Calculated properties

formula, symmetry, method, result
PTeTi, "Immm, no. 71", DFT-r2SCAN, "electrons per atom (filled shells, Te 5p) 4.3; band centre from the Fermi level (filled shells, Te 5p) -3.12 eV"
Au3In4SnSr2, "P-4m2, no. 115", DFT-r2SCAN, "electrons per atom (filled shells, Au 5d) 9.7; band centre from the Fermi level (filled shells, Au 5d) -4.79 eV; electrons per atom (filled shells, In 5s) 1.3; band centre from the Fermi level (filled shells, In 5s) -5.62 eV; electrons per atom (filled shells, In 5p) 2.4; band centre from the Fermi level (filled shells, In 5p) -2.85 eV"